2L HfS₂ with antiparallel AbC-AcB stacking order, sites labeled bottom to top, uppercase for anions, external vertical electric field D/ε0, upward taken as positive, frozen geometry; r2SCAN+rVV10 (remark: not checked against measurements); out-of-plane electronic polarizability per unit area divided by ε_0 (slope of potential step vs. field) 9.28 Å
amorphous 1:2:1 indium-gallium-zinc oxide, Ga atom (bonded to 4 O; 3.17 Å from the defect) at interstitial H (charge -1; as a hydroxyl; nearest metals Ga at 2.3 Å, Zn at 2.3 Å, In at 2.6 Å, Ga at 2.8 Å and Ga at 3.0 Å); HSE06 on r2SCAN geometries (remark: such values missed their lab check; a learned potential made the glass; it may ionize in a larger cell; metals trap two of the electrons, and in HSE06 such forms are almost never as stable as charge +1); quadrupole interaction constant C_Q of the ⁷¹Ga nucleus 15.2 MHz
Cl-covered Si(100)-p(2×1) with all dimers doubly occupied (one Cl per dimer Si), Br atom (in Br3Hf; bonded to Hf; one of 3 alike) of reacted HfBr4 (split into Br3ClHf (with Cl from the slab, with no bond to the surface) and Br (on Si)), adsorption density 0.85 nm⁻²; HSE06 ΔSCF on r2SCAN+rVV10 geometries (remark: its lab check passed, but had no case like this; other products may be lower); E_B(Br 3d5/2) (adsorbate-free surface E_vac = 0, calibrated to one experimental line) 75.33 eV
AlClF2 adsorbed on Al-terminated γ-TiAl(110); optB88-vdW//rev-vdW-DF2 (remark: the same calculation in rev-vdW-DF2 missed its lab check on binding energies); Gibbs free energy change on adsorption (harmonic) at 200 °C and 10 Pa -0.93 eV; Gibbs free energy change on adsorption (harmonic) at 300 °C and 10 Pa -0.66 eV; Gibbs free energy change on adsorption (harmonic) at 400 °C and 10 Pa -0.40 eV